Compound & System & Method & Remark & BE(C 1s) relative to E_vac of the surface prior to adsorption (single-line experimental calibration) [eV] \\
\hline
SiO2(101) (α-cristobalite, 4.9 F nm⁻²) & C atom (bonded to 2 H, N and C; C-N 1.49 Å, C-C 1.52 Å) of intact adsorbed Hf(NEtMe)4, surface coverage 0.61 nm⁻² & HSE06 ΔSCF on r²SCAN+rVV10 geometries & its lab check passed, but had no case like this & 291.95 \\